First-principles data

Q: What does DD-PBE0 on HSE06 geometries give for interstitial iron (Fe<sub>i</sub>) in zinc-blende gallium arsenide [F-43m] (charge +2, spin 2, about C3v symmetry, nucleus: As with 1 Fe at 2.48 Å and 4 Ga at 2.51 to 2.55 Å, 2.48 Å from the atom with the most spin, mean of 3 alike)?
A: The eQV_zz/h at the ⁷⁵As nucleus is -21.8 MHz and the spin density integrated over the atom's Voronoi cell is 0.110 electrons.